Q: What does r²SCAN give for Zn_Ti substitutional defect in amorphous TiB2 (mean over sites) (remark: not checked against measurements; a learned potential made the glass; some hops differ from the host atom's; sites were chosen for an easy hop of the host's atom)?
A: The Eb(solute–V_Ti), neighbouring pair, positive for attraction is 0.10 eV and the Ea(vacancy hop) − Ea(Ti self-hop), from barrier difference minus vacancy binding is -1.28 eV.